Simulation summary

Within r²SCAN+SOC, monoclinic ordered In$_{0.75}$Ga$_{0.25}$N [Pm] is found to have an atomic volume of 14.5 A^3/atom.
Within PET-OMAD-S (machine-learned potential), tetragonal Bi$_2$SnSr [I4/mmm] (uniaxial strain ∥ [110]: +1.6%) is found to have an E$_{strained}$ − E$_{unstrained}$ of 1.083 meV atom⁻¹ and a uniaxial stress (tension positive) of 0.703 GPa.